CsCl-type ZrCo (nonmagnetic calculation) was studied in r²SCAN+rVV10, where its theoretical density equals 7.96 g/cm^3, its atomisation energy per atom equals 5.61 eV atom⁻¹ and its density of states at the Fermi level equals 1.15 per eV per atom. Experiment gives ZrCo (Pm-3m) a density of 7.7 g/cm³.